PBE run on L10 iron platinum(110) slab, thickness t = 9.5 Å finished: magnetization M = 1.7 Bohr magnetons per atom
SCAN run on Fe2TaVO8 (Amm2) finished: magnetization M = 0.8 Bohr magnetons per atom
LDA run on intermetallic Fe₃Ni₂(001) slab (Immm), thickness t = 6.6 Å finished: magnetization M = 1.8 Bohr magnetons per atom
PBE run on intermetallic Fe₃Pt, thin film exposing the (111) face, ≈9-Å-thick layer finished: magnetization M = 2.2 Bohr magnetons per atom
PBEsol run on MnZnS2 (P3m1), (11-20) surface, 5.8 Å film (remark: not the ground state) finished: magnetization M = 1.2 Bohr magnetons per atom
HSE06 run on double perovskite strontium nickel tungstate(100) slab (I4/m), thickness t = 11.2 Å (remark: not the ground state) finished: magnetization M = 0.2 Bohr magnetons per atom
r2SCAN run on α-iron finished: magnetization M = 2.5 Bohr magnetons per atom; vs measured: saturation moment per atom 2.2 μB (bcc)
PBEsol run on TaTiNb₂O₈ (tantalum titanium niobium oxide) (Pmmm) finished: magnetization M = 0.0 Bohr magnetons per atom
PBE run on FeSi (iron monosilicide) (P6₃/mmc) (remark: doubtful) finished: magnetization M = 0.4 Bohr magnetons per atom; vs measured: FeSi (phase not stated): saturation moment per atom 0.1 μB (5 K, disordered alloy, per Fe atom, magnetisation measurements)
PBE run on ordered FeSe₀.₅Te₀.₅(112̄0) slab (P6̄m2), thickness t = 8.0 Å finished: magnetization M = 1.6 Bohr magnetons per atom
RPBE run on BrCrMgP (Pmm2) finished: magnetization M = 1.0 Bohr magnetons per atom
PBE run on intermetallic VAg₃(111) slab (Pm3̄m), thickness t = 9.5 Å finished: magnetization M = 0.9 Bohr magnetons per atom
LDA run on tetrataenite (FeNi), (110) facet, thickness t = 3.5 Å finished: magnetization M = 1.8 Bohr magnetons per atom
PBEsol run on γ′-Co₃Ti(111) slab, thickness t = 4.1 Å finished: magnetization M = 0.7 Bohr magnetons per atom
LDA run on TiAu, (110) film, about 7 Å thick, with Pd for the outermost Au finished: magnetization M = 0.2 Bohr magnetons per atom
PBE run on FeGeTe₄Tl₂(100) slab (I4̄2m), thickness t = 4.1 Å finished: magnetization M = 0.5 Bohr magnetons per atom
PBE run on CoB, (010) film, about 11 Å thick, with Al for the outermost B finished: magnetization M = 0.1 Bohr magnetons per atom
LDA run on Cu3Au-type Ni₃Pt(111) slab, thickness t = 6.3 Å finished: magnetization M = 0.6 Bohr magnetons per atom
LDA run on intermetallic Co₃Pd(100) slab (Imm2), thickness t = 5.1 Å finished: magnetization M = 1.4 Bohr magnetons per atom
WC run on β-cobalt(111) slab, thickness t = 16.1 Å finished: magnetization M = 1.6 Bohr magnetons per atom
LDA run on intermetallic Fe₂CoCu (Pmmm) (remark: doubtful) finished: magnetization M = 1.5 Bohr magnetons per atom
PBEsol run on intermetallic TaCo₂Ni (R3̄m) finished: magnetization M = 0.0 Bohr magnetons per atom
PBEsol run on VGaSb (vanadium gallium antimonide) (P3₁12), (0001) facet, thickness t = 4.6 Å finished: magnetization M = 0.0 Bohr magnetons per atom
HSE06 run on TiVO₄ (titanium vanadium oxide) (I4̄m2) finished: magnetization M = 0.2 Bohr magnetons per atom
BLYP run on PdNi2 (Immm) finished: magnetization M = 0.6 Bohr magnetons per atom
PBE run on HfVS₄ (hafnium vanadium sulfide) (C2/m), two-dimensional crystal, 1 ML finished: magnetization M = 0.2 Bohr magnetons per atom
LDA run on intermetallic PdNi(001) slab (C2/m), thickness t = 13.0 Å finished: magnetization M = 0.5 Bohr magnetons per atom
r2SCAN run on intermetallic MnPd₂Li(110) slab (Fm3̄m), thickness t = 8.5 Å finished: magnetization M = 1.2 Bohr magnetons per atom
r²SCANh run on Mn₂V₂O₇ (manganese pyrovanadate) (C2/m) finished: magnetization M = 0.9 Bohr magnetons per atom
r2SCAN run on B2 CoFe(110) slab (Pm3̄m), thickness t = 10.0 Å finished: magnetization M = 2.4 Bohr magnetons per atom
r2SCAN run on FeCoB₂ (iron cobalt boride) (P2₁/m) finished: magnetization M = 0.3 Bohr magnetons per atom
PBEsol run on Li₆VBr₈ (lithium vanadium bromide) (Fm3̄m) finished: magnetization M = 0.2 Bohr magnetons per atom